Computed values

- α-Ga2O3 (R-3c) doped with Ta on 6.25% of the Ga sites (2.6×10²¹ cm⁻³), neutral dopants in a periodic supercell, undoped r2SCAN lattice parameters, without SOC: DFT-r2SCAN (remark: not checked against measurements; dopant states pin the Fermi level, so the carrier count is an estimate) mean energy of the second-lowest majority-spin Ta d level in the conduction band relative to the VBM 5.38 eV, minimum energy of the second-lowest majority-spin Ta d band within the conduction band, measured from the valence-band edge 5.28 eV, top of the second-lowest majority-spin Ta d-derived conduction-band level, measured from the valence band maximum 5.43 eV, filling of the second-lowest majority-channel Ta d resonance in the conduction band 0.0 %, localisation on Ta of the next-to-lowest majority-spin Ta d level in the conduction band 71 %